Computed values

DFT (LDA) predicts that orthorhombic BiNa2Cs [Pmmn] has a formation energy of -0.49 eV per atom.
r2SCAN+rVV10 gives orthorhombic AuCuY2Mg3 [Amm2] a density of electronic states g(E) within roughly 0.4 eV on either side of the Fermi level of 0.587 states/eV per atom and an energy of mixing ΔE_mix (reference states: Mg3Y2Cu2 and Mg3Y2Au2, both in space group Cmmm) of -2.799 meV per atom.
DFT-r2SCAN predicts that a neutral lanthanum-on-aluminum antisite defect (LaAl) in rhombohedral AlRh3La2 [R-3m] (24-atom cell, μ_i = μ_i(pure element)) has a ΔE_f of 2.58 eV.
DFT-r2SCAN gives monoclinic Zn2SSe [Pm] an a-axis lattice constant of 6.770 Å, a unit cell dimension b of 3.908 Å and a length of lattice vector c of 9.567 Å.
DFT-r2SCAN predicts that In substituting for Zn (site 1 of 3) in La2Au3Zn4Ga [P-4m2] (1 in 16) has an energy of substitution of -0.14 eV.
DFT-PBEsol gives the (11-20) surface of InSbO3 [R3m] (5.9 Å film) (remark: doubtful: the cells may differ in a second way, such as a distortion that only some of them made, so their differences needn't come from the stated change) a VBM depth below vacuum of 6.60 eV.
TM gives Ni substituting for Si (site 1 of 2) in 4H-SiC [P63mc] (25% Ni) a calculated E_gap (HOMO-LUMO) of 0.000 eV.
PET-OMAD-S (machine-learned potential) predicts that monoclinic Sr5N2S2 [C2/m] has a B_0 of 50 GPa.
DFT-r2SCAN predicts that a neutral antimony vacancy (VSb) in hexagonal Ti6CSb2 [P-62m] (27-atom supercell) has a density of electronic states g(E) within roughly 0.4 eV on either side of the Fermi level of 0.804 states/eV per atom.
DFT-r2SCAN predicts that La2Al2Pb3Ge [P3m1] (remark: doubtful: it relaxed to a cell whose proportions differ from the given one's by over 8%) has a density of electronic states g(E) within roughly 0.4 eV on either side of the Fermi level of 0.436 states/eV per atom, a Γ-point frequency of the computational cell's topmost phonon branch of 217.3 1/cm and an energy of mixing ΔE_mix (reference states: LaAlGe2 and LaAlPb2, both in space group P-3m1) of 50.14 meV per atom.
DFT-HSE06 predicts that neutral hydrogen in an interstitial position (H(i)) in hexagonal NbHf5N6 [P-6m2] (48-atom supercell) has a density of electronic states g(E) within roughly 0.4 eV on either side of the Fermi level of 0.183 states/eV per atom.
AM05 gives a manganese atom occupying a magnesium lattice site (MnMg) (next to 5 Au, 3 In and 6 Mg) in rhombohedral InAu3Mg4 [R-3m] (Mn doping level: 6.25%) a density of electronic states g(E) within roughly 0.4 eV on either side of the Fermi level of 0.308 states/eV per atom, a spin polarisation of the electronic states near the Fermi level of -12.17 %, a cell spin magnetic moment of 3.668 Bohr magnetons and a maximum atom-resolved spin moment of 3.822 Bohr magnetons.
DFT-PBEsol gives orthorhombic TaZrHf2Si2 [Fmm2] a calculated bandgap energy of 0.00 eV.
DFT-HSE06 gives In substituting for Al (site 1 of 3) in TiRu6Al5 [C2/m] (1 in 15) a density of electronic states g(E) within roughly 0.4 eV on either side of the Fermi level of 0.545 states/eV per atom.
PET-OMat-S (machine-learned potential) predicts that rhombohedral CoFe5Mn2 [R3m] has a softest optical mode frequency at q = 0 (negative if unstable) of 58.01 1/cm.
DFT-HSE06 gives tetragonal Nb2Hf2CN3 [P4/mmm] a density of electronic states g(E) within roughly 0.4 eV on either side of the Fermi level of 0.348 states/eV per atom.